Computed values

Q: What does r²SCAN give for SrGeIrO6 (space group #163)?
A: The Weiss temperature θW is -292 K.